DFT results

## GeLiSbTe3 (space group Cm)
HSE results
theoretical E_gap: 0.2 eV

## magnesium selenite (space group Pnma)
r²SCAN+rVV10 results
theoretical E_gap: 4.6 eV

## Y5AsSe4 (space group Immm)
r²SCAN results
theoretical E_gap: 0.0 eV

## ordered CdPbAs1.5P0.5 (space group C2)
HSE results
theoretical E_gap: 0.0 eV

## Ag16Zn8ZrSi7Se32 (space group I-4)
r²SCANh results
theoretical E_gap: 2.0 eV

## LiNbO3-type nickel titanate
r²SCAN+U results
theoretical E_gap: 3.1 eV

## BiI2LaO2 (space group P4mm)
HSE results
theoretical E_gap: 2.4 eV

## NiO6Si2Zn (space group C2/c)
r²SCANh results
theoretical E_gap: 4.8 eV